First-principles data

Crystal	Symmetry	Case	Method	Remark	Result
In5GaSe3S3	Cm	-	r²SCAN+D3(BJ)	-	direction-averaged hole mass m_h (harmonic mean) 0.309 m_0
V7Ge	Pm-3, #200	-	MS0	-	N(E) within ~0.4 eV of E_F 1.008 states/eV per atom
PdSO4	C2/c	Te substituting for S, 1 in 8	DSH	-	calculated width of the largest electronic gap close to E_F 5.121 eV; calculated E_LUMO − E_HOMO 5.121 eV
(1 1 0)-oriented ordered Mg0.75Zn0.25Au surface	P4/mmm, #123	4.6 Å thick layer	DFT-HSE06	doubtful: it includes the strain energy of another functional's geometry	surface energy σ 0.84 J/m2
Nb6Cu7	R-3m	-	DFT-r2SCAN	-	lattice parameter along the a axis 4.939 Å; lattice constant c 26.59 Å; crystallographic density D_x 8.890 g/cc; ⟨d_NN⟩ 2.546 Å; minimum distance between any two atoms 2.448 Å
YFeAl4	Pmma	-	DFT-r2SCAN	-	N(E) within ~0.4 eV of E_F 0.484 states/eV per atom
In4N3As	P3m1	-	DFT-r2SCAN	-	lattice parameter along the a axis 3.686 Å; lattice constant c 12.41 Å; crystallographic density D_x 6.553 g/cc; ⟨d_NN⟩ 2.222 Å; minimum distance between any two atoms 2.149 Å
Ga2S2Te	I41md	V substituting for Ga, 1 in 12	DFT-HSE06	-	calculated E_LUMO − E_HOMO 2.004 eV; total spin moment m_s of the cell 2 Bohr magnetons; max. atomic spin moment m_s 1.855 Bohr magnetons
Sc5Co4Ga	P4/mmm	(101) surface, 9.2 Å film	rev-vdW-DF2	-	total magnetic moment per atom 0.13 μB/atom
ordered In0.5Ga0.5Se0.25S0.75	Fmm2, #42	-	GW (G₀W₀@HSE06)	doubtful	calculated band gap 0.75 eV
(1 1 0)-oriented ordered MgSe0.5Te0.5 surface	P4/mmm, #123	14.3 Å thick layer	DFT-HSE06	-	⟨d_NN⟩ 2.765 Å; geometric slab thickness excluding atomic radii 12.12 Å; minimum distance between any two atoms 2.587 Å
Hf3Ge	P1, #1	neutral interstitial hafnium, cell size N_atoms = 32	DFT-r2SCAN	doubtful: the result may have an error that comes from the set-up or the analysis	displacement d_max of the most displaced host atom 2.487 Å
RbTlCdSe2	C2/m, #12	-	DFT-HSE06	-	calculated min. direct gap 2.354 eV; direction-averaged hole mass m_h (harmonic mean) 1.002 m_0
ZrTiMn4	-	(10-10) film, about 12 Å thick	HSEsol	-	calculated band gap 0.00 eV
Pt2Pd3Cu	P4/mmm	(101) surface, 10.7 Å film	DFT-HSE06	-	calculated band gap 0.00 eV
ordered In0.5Ga0.5P0.125Sb0.875	Pm, #6	lead-for-gallium substitution (site 1 of 4), 1/8 substitution	OFR2	doubtful: it includes the strain energy of another functional's geometry	energy of substitution 1.00 eV